First-principles data

- Pd7InSb2As2 in C2/m, (100) surface, 8.1 Å film: HSE06 (remark: doubtful: it includes the strain energy of another functional's geometry) surface energy σ 0.86 J/m^2
- Heusler AlNi₂V, (110) facet, 6.1 Å film: r²SCAN surface energy σ 2.14 J/m^2
- BaPdGa in P213, (001) surface, 10.2 Å film: SevenNet-0 (machine-learned potential) surface energy σ 0.47 J/m^2
- Cu₂AgPSe₄ in I4̄2m, (100) facet, 11.4 Å film: r²SCAN surface energy σ 0.42 J/m^2
- ScZrRuCo intermetallic in P4mm, (110) facet, 6.7 Å film: r²SCAN (remark: doubtful: it includes the strain energy of another functional's geometry) surface energy σ 2.16 J/m^2
- CoPt₂Cu intermetallic in I4/mmm, (100) facet, 3.8 Å film: PBEsol surface energy σ 2.26 J/m^2
- quaternary Heusler SnCoFeTi, (110) facet, 8.5 Å film: SOGGA (remark: doubtful: it includes the strain energy of another functional's geometry) surface energy σ 2.31 J/m^2
- VNi₃ intermetallic in Pmmn, (100) facet, 6.1 Å film: r²SCAN surface energy σ 2.44 J/m^2
- strontium hafnium telluride (Sr₂HfTe₄) in Pbam, (010) facet, 6.6 Å film: LDA (remark: doubtful: it includes the strain energy of another functional's geometry) surface energy σ 0.62 J/m^2
- SrAl intermetallic in R3̄m, (112̄0) facet, 8.9 Å film: HSE06 (remark: doubtful: it includes the strain energy of another functional's geometry) surface energy σ 0.72 J/m^2
- ZrRuIrAl intermetallic in F4̄3m, (110) facet, 4.4 Å film: r²SCAN surface energy σ 2.15 J/m^2
- MgScZr intermetallic in P4/nmm, (100) facet, 8.0 Å film: HISS (remark: doubtful: it includes the strain energy of another functional's geometry) surface energy σ 1.42 J/m^2
- Rh₄Pt₅ intermetallic in I4/mmm, (110) facet, 11.6 Å film: r²SCAN+D3(BJ)-ATM surface energy σ 2.46 J/m^2
- CoAg₃Cu₂ intermetallic in C2/m, (110) facet, 10.3 Å film: vdW-DF-C09 (remark: doubtful: it includes the strain energy of another functional's geometry) surface energy σ 1.82 J/m^2
- calcium cobalt arsenide (CaCo₄As₂) in P4₂/mnm, (001) facet, 9.0 Å film: HISS (remark: doubtful: it includes the strain energy of another functional's geometry) surface energy σ 0.67 J/m^2
- lanthanum nickel germanide (La₃Ni₂Ge₂) in Immm, (100) facet, 4.3 Å film: PBEsol surface energy σ 1.16 J/m^2